First-principles data

| Crystal | Symmetry | Functional | Incompressibility [GPa] |
|---|---|---|---|
| As2O6SnTl2 | P-3m1, no. 164 | r²SCAN+rVV10 | 52 |
| Au2BaGeSe4 | I222, no. 23 | r²SCAN+rVV10 | 34 |
| L21 AlFe2V | - | r2SCAN | 239 |
| NaSn2I4Br | Cmcm | r2SCAN | 12 |